Simulation summary

With RPBE, we obtain for OH adsorbate on the clean (0001) surface of cobalt (coverage 1.19 × 10¹⁴ cm⁻², molecular state) a shortest bond from adsorbate O to surface Co of 2.02 Å.